* L12 Pt3Sn (Pm-3m): rev-vdW-DF2 near-Fermi-level density of states (DOS, window half-width ≈ 0.4 eV) 0.344 states/eV per atom
* Fe4Rh4Ni5 (P-1, #2), neutral missing Fe atom (v_Fe), 26-atom simulation cell, with respect to the elemental phases: hybrid DFT (HSE06) (remark: doubtful: it includes the strain energy of another functional's geometry) formation enthalpy 2.08 eV
* CrAg3S4 (I-42m), neutral Cr vacancy, 32-atom cell: PBEsol+DMFT maximum PM-phase persistent d-shell moment 1.141 μ_B, instantaneous d-shell moment (maximum over sites) 2.199 μ_B
* K2VBr6 (Fm-3m), (111) surface, 17.6 Å film: PET-OMat-S (machine-learned potential) γ_surf 0.03 J/m2